Calculations on La6Zn5Sb in #65 with r²SCAN yield an electrons per atom (filled shells, Sb 5s) of 1.5, a band centre from the Fermi level (filled shells, Sb 5s) of -9.34 eV, an electrons per atom (filled shells, Sb 5p) of 3.6 and a band centre from the Fermi level (filled shells, Sb 5p) of -2.53 eV.
Calculations on Cs3Rb2NaAs2 in #156 with r2SCAN+rVV10 yield an electron mass (in the ab plane) of 0.19 m_e and an electron mass (along c) of 0.18 m_e.
With r²SCAN, we obtain for Rb3NaIr2O9 in P63/mmc a computed band gap of 0.00 eV.
With r²SCAN, we obtain for Ca2La2Co in #123 a volume of 34.3 Å³/atom.